Formula  Space group  Method  Density of states at the Fermi level [per eV per atom]
La$_{2}$ScAg$_{3}$  P4/mmm  r2SCAN meta-GGA  0.92
Sc$_{2}$Ru$_{5}$AlSi$_{2}$  P4/mbm  r2SCAN meta-GGA  0.60
Ta$_{2}$Nb$_{3}$Ru  Cmmm  r2SCAN meta-GGA  0.64
CsHg$_{2}$Np$_{3}$Cl$_{12}$  C2/m  r²SCAN+U  0.11